Q: What does SevenNet-0 (machine-learned potential) give for neutral antisite Pd on the Ga sublattice (Pd_Ga) (site 3 of 3) in Ca-Pd-Au-Ga compound Ca2Pd3AuGa4 (P-4m2) (30-atom supercell, referenced to the pure elements)?
A: The formation energy is 0.75 eV.

Q: What does r²SCAN+D3(BJ) give for a neutral Ta vacancy (site 1 of 2) in HfTa2TiO8 (Cm) (36-atom cell, from the pure elements)?
A: The formation energy is 1.21 eV.